DFT results

compound & space group & system & theory & result \\
\hline
tetragonal ordered LaIn$_{0.2}$Al$_{0.8}$ & P4/mmm, no. 123 & Zn atom occupying an Al lattice site (site 2 of 2), substituted fraction x = 1/16 & r2SCAN & ΔE$_{sub}$ 0.04 eV \\
orthorhombic RbTlAu$_2$I$_4$(001) surface & I222, no. 23 & 8.7 Å thick film & r2SCAN & γ$_{surf}$ 0.10 J m⁻² \\